Formula, Space group, System, Theory, Remark, Result
Pt6AgIn, P4/mmm, "neutral In vacancy, 32-atom cell, from the pure elements", r2SCAN+SOC, -, formation energy 2.5 eV
tetragonal Fe5Ir, P4/mmm, -, HISS, -, density of states within about 0.2 eV of the Fermi level 0.334 states/eV per atom; spin polarisation near the Fermi level -38.39 %; largest spin moment on one atom 3.401 μB
rock-salt MnN, -, "Mn-site Ag, sublattice concentration 1/16", SCAN+rVV10, not the ground state; doubtful: it includes the strain energy of another functional's geometry, substitution energy 3.9 eV
rhombohedral Rh3Ga4, R-3m, "Rh-site Au (14-fold site), sublattice concentration 1/12", DFT-LDA, -, density of states within about 0.4 eV of the Fermi level 0.411 states/eV per atom
monoclinic KGaSe2, C2/c, "(001) slab, film 10.7 angstroms in thickness", DFT (PBEsol), -, surface energy 0.3 J/m²
rhombohedral Hf4MoC5, R-3m, "Hf-site Zr (site 1 of 2), sublattice concentration 1/16", r2SCAN meta-GGA, "doubtful: the cells may differ in a second way, such as a distortion that only some of them made, so their differences needn't come from the stated change", lattice constant a 3.247 Å; lattice constant c 39.60 Å; mean distance from the doped site to its 6 nearest neighbours 2.337 Å; change in volume per atom 0.502 %
monoclinic TiGe3O8, P2/m, -, HSE06 hybrid DFT, -, calculated widest gap near the Fermi level 3.177 eV; calculated gap between filled and empty levels 3.177 eV
triclinic ZnCrPO5, P-1, "neutral Li interstitial defect, 32 atoms per supercell", DFT (PBEsol), doubtful, net spin moment of the cell 0.215 μB; largest spin moment on one atom 2.645 μB
tetragonal V2S, P4/nmm, "2D slab, 3-layer", r2SCAN meta-GGA, -, work function 4.4 eV
monoclinic Ba2LaHfO6, C2/m, "Hf-site Nb, sublattice concentration 1/4", optB88-vdW, -, density of states within about 0.4 eV of the Fermi level 0.854 states/eV per atom
monoclinic Ca2IrNiO6, C2/m, "Ir-site Pt, sublattice concentration 1/4", r2SCAN meta-GGA, doubtful, net spin moment of the cell 15.07 μB
tetragonal MgGa2SiN4, I-42m, -, r2SCAN meta-GGA, -, lattice constant a 4.538 Å; lattice constant c 8.505 Å